According to ωB97X-D3(BJ), the gas-phase protolysis Ir(acac)(cod) + CH3OH → Ir(CH3O)(cod) + Hacac (Hacac: acetylacetone (enol), acac: acetylacetonate, cod: 1,5-cyclooctadiene) has a reacting Ir-O bond length in reactant 1 of 2.06 angstrom, an Ir-O Mayer BO (reacting bond, reactant 1) of 0.87, a q_Hirshfeld(Ir) in the first reactant of 0.20 e, a d(H–O) of the reacting bond in the second reactant of 0.96 angstrom and a Mayer bond order of the second reactant's reacting hydrogen–oxygen bond of 0.98.
At the ωB97X-D3(BJ) level, gaseous IrO2⁺ (singlet, cation of: iridium dioxide) shows a center-to-ligand Ir-O separation of 1.653 angstrom and a θ(O–Ir–O) of 143 degrees.
At the PBE0-D3(BJ) level, gaseous Ir(acac)(cod) (acac: acetylacetonato, cod: 1,5-cyclooctadiene) shows a distance from the central Ir to the ligand O atom of 2.039 angstrom, a shortest Ir-C distance, centre to ligand of 2.080 angstrom, a longest Ir-C bond length, centre to ligand of 2.093 angstrom, an IAO atomic charge at the Ir centre of 0.73 e and an atoms-in-molecules (AIM) charge of the central Ir atom of 0.78 e.
According to ωB97X-D3(BJ), the gas-phase ligand exchange Ir(acac)(cod) + Si2H6 → IrH(cod) + CH3C(O)CHC(CH3)OSiH2SiH3 (acac: acetylacetonate, cod: 1,5-cyclooctadiene) has a reacting Ir-O bond length in reactant 1 of 2.06 angstrom, an Ir-O Mayer BO (reacting bond, reactant 1) of 0.87, a q_Hirshfeld(Ir) in the first reactant of 0.20 e, a d(Si–H) of the reacting bond in the second reactant of 1.49 angstrom, a Mayer bond order of the second reactant's reacting silicon–hydrogen bond of 0.95 and a Hirshfeld partial charge on Si at the reaction site of the second reactant of 0.2 e.
According to ωB97X-D3(BJ), an intermediate of the gas-phase ligand exchange Ir(acac)(CO)2 + BCl3 → IrCl(CO)2 + BCl2OC(CH3)(CHC(CH3)(O)) (singlet, with both the old and the new bonds; acac: acetylacetonate) has an interatomic distance R(Ir-O) for the bond cleaved during the reaction of 2.09 angstrom, an Ir-O MBO (bond broken on reaction) of 0.33, an interatomic distance R(B-Cl) for the bond cleaved during the reaction of 2.04 angstrom, a B-Cl MBO (bond broken on reaction) of 0.74, an Ir–Cl distance (bond formed in the reaction) of 2.39 angstrom and a Mayer bond order (MBO) of the Ir–Cl bond created during the reaction of 0.49.
According to ωB97X-D3(BJ), gaseous IrOF4⁺ (singlet, cation of: tetrafluorooxoiridium) has a R_Ir–O of 1.608 angstrom, a center-to-ligand Ir-F separation of 1.814 angstrom, a smallest ∠(F–Ir–F) of 83 degrees, a θ_max(F–Ir–F) of 139 degrees and a θ(F–Ir–O) of 110 degrees.
According to ωB97X-D3(BJ), the transition state of the gas-phase ligand exchange Ir(acac)(CO)2 + Al(CH3)2Cl → IrCl(CO)2 + Al(acac)(CH3)2 (singlet path, step 1 of 2; acac: acetylacetonate) has an interatomic distance R(Ir-O) for the bond cleaved during the reaction of 2.08 angstrom, an Ir-O MBO (bond broken on reaction) of 0.49, an interatomic distance R(Al-Cl) for the bond cleaved during the reaction of 2.23 angstrom, an Al-Cl MBO (bond broken on reaction) of 0.78, an Ir–Cl distance (bond formed in the reaction) of 2.64 angstrom and a Mayer bond order (MBO) of the Ir–Cl bond created during the reaction of 0.31.
According to ωB97X-D3(BJ), gaseous IrOCl2⁺ (singlet, cation of: dichlorooxoiridium) has a R_Ir–O of 1.612 angstrom, a center-to-ligand Ir-Cl separation of 2.130 angstrom, a θ(Cl–Ir–Cl) of 109 degrees and a θ(Cl–Ir–O) of 126 degrees.
At the ωB97X-D3(BJ) level, gaseous IrO2I⁺ (doublet, cation of: iododioxoiridium) shows a center-to-ligand Ir-O separation of 1.655 angstrom, a R_Ir–I of 2.456 angstrom, a θ(I–Ir–O) of 111 degrees and a θ(O–Ir–O) of 137 degrees.
According to ωB97X-D3(BJ), the gas-phase silylation Ir(acac)(CO)2 + Si2H6 → Ir(SiH3)(CO)2 + SiH3OC(CH3)(CHC(CH3)(O)) (acac: acetylacetonate) has a reacting Ir-O bond length in reactant 1 of 2.04 angstrom, an Ir-O Mayer BO (reacting bond, reactant 1) of 0.94, a q_Hirshfeld(Ir) in the first reactant of 0.09 e, a reacting Si–Si bond distance in reactant 2 of 2.33 angstrom, a MBO of the reacting Si–Si bond in reactant 2 of 0.95 and a Hirshfeld partial charge on Si at the reaction site of the second reactant of 0.2 e.
According to ωB97X-D3(BJ), the gas-phase ligand exchange Ir(hfac)(CO)2 + AlH3 → IrH(CO)2 + AlH2(hfac) (hfac: hexafluoroacetylacetonate) has a reacting Ir-O bond length in reactant 1 of 2.05 angstrom, an Ir-O Mayer BO (reacting bond, reactant 1) of 0.88, a q_Hirshfeld(Ir) in the first reactant of 0.10 e, a d(Al–H) of the reacting bond in the second reactant of 1.59 angstrom, a Mayer bond order of the second reactant's reacting aluminum–hydrogen bond of 0.95 and a net atomic charge of Al in the second reactant from Hirshfeld analysis of 0.49 e.
According to PBE0-D3(BJ), gaseous Ir(thd)(cod) (cod: 1,5-cyclooctadiene, thd: 2,2,6,6-tetramethyl-3,5-heptanedionato) has a distance from the central Ir to the ligand O atom of 2.031 angstrom, a shortest Ir-C distance, centre to ligand of 2.080 angstrom, a longest Ir-C bond length, centre to ligand of 2.093 angstrom, an IAO atomic charge at the Ir centre of 0.74 e and an atoms-in-molecules (AIM) charge of the central Ir atom of 0.79 e.
At the ωB97X-D3(BJ) level, gaseous Ir(dmae)2 (name: bis(2-dimethylaminoethoxo)iridium) shows a center-to-ligand Ir-O separation of 1.965 angstrom, a center-to-ligand Ir-N separation of 2.092 angstrom, a θ(N–Ir–N) of 180 degrees, a N-Ir-O bond angle (min.) of 85 degrees, a largest ∠N–Ir–O of 95 degrees and a θ(O–Ir–O) of 178 degrees.
According to ωB97X-D3(BJ), gaseous IrOCl2⁻ (triplet, anion of: dichlorooxoiridium) has a R_Ir–O of 1.716 angstrom, a center-to-ligand Ir-Cl separation of 2.308 angstrom, a θ(Cl–Ir–Cl) of 151 degrees, a Cl-Ir-O bond angle (min.) of 104 degrees and a largest ∠Cl–Ir–O of 105 degrees.
According to ωB97X-D3(BJ), the reactant complex of the gas-phase ligand exchange Ir(acac)(CO)2 + AlH3 → IrH(CO)2 + AlH2(acac) (singlet; acac: acetylacetonate) has an interatomic distance R(Ir-O) for the bond cleaved during the reaction of 2.06 angstrom, an Ir-O MBO (bond broken on reaction) of 0.71, an interatomic distance R(Al-H) for the bond cleaved during the reaction of 1.60 angstrom, an Al-H MBO (bond broken on reaction) of 0.92, an Ir–H distance (bond formed in the reaction) of 3.15 angstrom and a Mayer bond order (MBO) of the Ir–H bond created during the reaction of 0.00.
At the ωB97X-D3(BJ) level, the gas-phase ligand exchange Ir(acac)(cod) + SiH2Cl2 → Ir(cod)Cl + SiH2ClOC(CH3)(CHC(CH3)(O)) (acac: acetylacetonate, cod: 1,5-cyclooctadiene) shows a reacting Ir-O bond length in reactant 1 of 2.06 angstrom, an Ir-O Mayer BO (reacting bond, reactant 1) of 0.87, a q_Hirshfeld(Ir) in the first reactant of 0.20 e, a d(Si–Cl) of the reacting bond in the second reactant of 2.04 angstrom, a Mayer bond order of the second reactant's reacting silicon–chlorine bond of 1.18 and a net atomic charge of Si in the second reactant from Hirshfeld analysis of 0.35 e.
According to ωB97X-D3(BJ), the transition state of the gas-phase ligand exchange Ir(hfac)(CO)2 + AlH3 → IrH(CO)2 + AlH2(hfac) (singlet path, step 2 of 2; hfac: hexafluoroacetylacetonate) has an interatomic distance R(Ir-O) for the bond cleaved during the reaction of 2.09 angstrom, an Ir-O MBO (bond broken on reaction) of 0.25, an interatomic distance R(Al-H) for the bond cleaved during the reaction of 1.83 angstrom, an Al-H MBO (bond broken on reaction) of 0.36, an Ir–H distance (bond formed in the reaction) of 1.69 angstrom and a Mayer bond order (MBO) of the Ir–H bond created during the reaction of 0.55.
At the PBE0-D3(BJ) level, gaseous Ir(tfac)3 (tfac: trifluoroacetylacetonato) shows a distance from the central Ir to the ligand O atom of 1.998 angstrom, an IAO atomic charge at the Ir centre of 1.29 e and an atoms-in-molecules (AIM) charge of the central Ir atom of 1.68 e.
At the ωB97X-D3(BJ) level, gaseous IrO2I (name: iododioxoiridium) shows a center-to-ligand Ir-O separation of 1.667 angstrom, a R_Ir–I of 2.519 angstrom, a θ(I–Ir–O) of 109 degrees and a θ(O–Ir–O) of 142 degrees.
At the PBE0-D3(BJ) level, gaseous Ir(thd)3 (thd: 2,2,6,6-tetramethyl-3,5-heptanedionato) shows a distance from the central Ir to the ligand O atom of 1.994 angstrom, an IAO atomic charge at the Ir centre of 1.28 e and an atoms-in-molecules (AIM) charge of the central Ir atom of 1.67 e.
At the ωB97X-D3(BJ) level, gaseous IrO2I2⁻ (singlet, anion of: diiododioxoiridium) shows a center-to-ligand Ir-O separation of 1.689 angstrom, a center-to-ligand Ir-I separation of 2.688 angstrom, a θ(I–Ir–I) of 180 degrees, a θ(I–Ir–O) of 90 degrees and a θ(O–Ir–O) of 180 degrees.
According to PBE0-D3(BJ), gaseous Ir(acac)(C4H6) (C4H6: butadiene, acac: acetylacetonato) has a distance from the central Ir to the ligand O atom of 2.026 angstrom, a shortest Ir-C distance, centre to ligand of 2.072 angstrom, a longest Ir-C bond length, centre to ligand of 2.098 angstrom, an IAO atomic charge at the Ir centre of 0.72 e and an atoms-in-molecules (AIM) charge of the central Ir atom of 0.79 e.
According to ωB97X-D3(BJ), the homogeneous gas-phase protolytic reaction between IrF₆ and CH₃OH producing Ir(CH₃O)F₅ and HF has an interatomic distance R(Ir-O) of the newly created bond in the first product of 1.85 angstrom, a MBO(Ir–O) for the new bond in the first product of 1.13, a q_Hirshfeld(Ir) in product 1 of 0.81 e, a new H–F bond length in the second product of 0.93 angstrom and a Mayer bond order of the new H-F bond in the second product of 0.97.
According to ωB97X-D3(BJ), the product complex of the gas-phase ligand exchange Ir(acac)(CO)2 + SiH2Cl2 → IrCl(CO)2 + SiH2ClOC(CH3)(CHC(CH3)(O)) (singlet; acac: acetylacetonate) has an interatomic distance R(Ir-O) for the bond cleaved during the reaction of 3.46 angstrom, an Ir-O MBO (bond broken on reaction) of 0.00, an interatomic distance R(Si-Cl) for the bond cleaved during the reaction of 3.41 angstrom, a Si-Cl MBO (bond broken on reaction) of 0.06, an Ir–Cl distance (bond formed in the reaction) of 2.35 angstrom and a Mayer bond order (MBO) of the Ir–Cl bond created during the reaction of 0.64.
According to ωB97X-D3(BJ), the gas-phase ligand exchange Ir(acac)(CO)2 + AlH3 → IrH(CO)2 + AlH2(acac) (acac: acetylacetonate) has a reacting Ir-O bond length in reactant 1 of 2.04 angstrom, an Ir-O Mayer BO (reacting bond, reactant 1) of 0.94, a q_Hirshfeld(Ir) in the first reactant of 0.09 e, a d(Al–H) of the reacting bond in the second reactant of 1.59 angstrom, a Mayer bond order of the second reactant's reacting aluminum–hydrogen bond of 0.95 and a net atomic charge of Al in the second reactant from Hirshfeld analysis of 0.49 e.
According to ωB97X-D3(BJ), gaseous Ir(acac)(C2H4)⁻ (doublet, anion of: (acetylacetonato)(ethylene)iridium) has a center-to-ligand Ir-O separation of 2.220 angstrom, a center-to-ligand Ir-C separation of 2.031 angstrom, a C2H4-Ir-O angle of 139 degrees and a θ(O–Ir–O) of 82 degrees.
According to ωB97X-D3(BJ), gaseous IrO2Br (name: bromodioxoiridium) has a center-to-ligand Ir-O separation of 1.665 angstrom, a R_Ir–Br of 2.348 angstrom, a θ(Br–Ir–O) of 110 degrees and a θ(O–Ir–O) of 140 degrees.
According to ωB97X-D3(BJ), gaseous Ir(OMe)2 (name: dimethoxoiridium) (remark: a ground state's spin is unsure) has a center-to-ligand Ir-O separation of 1.800 angstrom and a θ(O–Ir–O) of 178 degrees.
At the ωB97X-D3(BJ) level, the homogeneous gas-phase conversion of Ir(acac)(CO)₂ and BCl₃ into IrCl(CO)₂ and BCl₂OC(CH₃)(CHC(CH₃)(O)) by exchange of ligands (acac: acetylacetonate) shows a reacting Ir-O bond length in reactant 1 of 2.04 angstrom, an Ir-O Mayer BO (reacting bond, reactant 1) of 0.94, a q_Hirshfeld(Ir) in the first reactant of 0.09 e, a d(B–Cl) of the reacting bond in the second reactant of 1.74 angstrom, a Mayer bond order of the second reactant's reacting boron–chlorine bond of 1.33 and a net atomic charge of B in the second reactant from Hirshfeld analysis of 0.16 e.
According to PBE0-D3(BJ), gaseous Ir(hfac)(CO)2 (hfac: hexafluoroacetylacetonato) has a distance from the central Ir to the ligand O atom of 2.032 angstrom, a distance from the central Ir to the ligand C atom of 1.835 angstrom, an IAO atomic charge at the Ir centre of 0.53 e and an atoms-in-molecules (AIM) charge of the central Ir atom of 0.84 e.
At the ωB97X-D3(BJ) level, the transition state of the gas-phase silylation Ir(acac)(cod) + Si2H6 → Ir(SiH3)(cod) + SiH3OC(CH3)(CHC(CH3)(O)) (singlet path, step 1 of 2; acac: acetylacetonate, cod: 1,5-cyclooctadiene) shows an interatomic distance R(Ir-O) for the bond cleaved during the reaction of 2.07 angstrom, an Ir-O MBO (bond broken on reaction) of 0.80, a length of the silicon–silicon bond that breaks during the reaction of 2.39 angstrom, a Mayer bond order of the Si-Si bond cleaved in the reaction of 0.88, an Ir–Si distance (bond formed in the reaction) of 2.77 angstrom and a Mayer bond order (MBO) of the Ir–Si bond created during the reaction of 0.29.
At the ωB97X-D3(BJ) level, the transition state of the gas-phase ligand exchange Ir(acac)(CO)2 + BH3 → IrH(CO)2 + BH2OC(CH3)(CHC(CH3)(O)) (singlet path, step 1 of 2; acac: acetylacetonate) shows an interatomic distance R(Ir-O) for the bond cleaved during the reaction of 2.08 angstrom, an Ir-O MBO (bond broken on reaction) of 0.63, an interatomic distance R(B-H) for the bond cleaved during the reaction of 1.25 angstrom, a B-H MBO (bond broken on reaction) of 0.84, an Ir–H distance (bond formed in the reaction) of 2.09 angstrom and a Mayer bond order (MBO) of the Ir–H bond created during the reaction of 0.12.